{"compound": "ordered Hf0.6Zr0.4Se2", "space_group": "C2/m", "method": "rev-vdW-DF2", "harmonic average of the effective mass of holes over crystal directions [m0]": 0.248}
{"compound": "CaS2O6", "space_group": "R3", "method": "r²SCAN+D3(BJ)", "remark": "doubtful", "harmonic average of the effective mass of holes over crystal directions [m0]": 2.627}
{"compound": "In2Al3P3S3", "space_group": "Pmm2", "method": "TASK", "harmonic average of the effective mass of holes over crystal directions [m0]": 1.295}
{"compound": "Pb4CdS2Te3", "space_group": "Cm", "method": "DFT-r2SCAN", "harmonic average of the effective mass of holes over crystal directions [m0]": 0.255}
{"compound": "Hf3TiS4Se4", "space_group": "Pm", "method": "TASK", "harmonic average of the effective mass of holes over crystal directions [m0]": 0.322}
{"compound": "BiSb3Se4Te2", "space_group": "Cm", "method": "r²SCAN+rVV10", "harmonic average of the effective mass of holes over crystal directions [m0]": 0.398}
{"compound": "Cs5F4Cl", "space_group": "C2/m", "method": "DFT-r2SCAN", "remark": "doubtful", "harmonic average of the effective mass of holes over crystal directions [m0]": 5.417}
{"compound": "HfSeH2", "space_group": "R-3m", "system": "sheet, 1 layer", "method": "r²SCAN+D3(BJ)", "harmonic average of the effective mass of holes over crystal directions [m0]": 0.483}
{"compound": "YBiO4", "space_group": "I41/amd", "method": "DFT-HSE06", "harmonic average of the effective mass of holes over crystal directions [m0]": 0.910}
{"compound": "InGaSSe", "space_group": "Cm", "system": "sheet, N = 2 layers", "method": "r²SCAN+D3(BJ)", "harmonic average of the effective mass of holes over crystal directions [m0]": 1.687}
{"compound": "MoSSe", "space_group": "Pnnm", "system": "sheet, N = 3 layers", "method": "r²SCAN+D3(BJ)", "harmonic average of the effective mass of holes over crystal directions [m0]": 0.935}
{"compound": "ScGaO3", "space_group": "C2/c", "method": "DFT-r2SCAN", "harmonic average of the effective mass of holes over crystal directions [m0]": 2.292}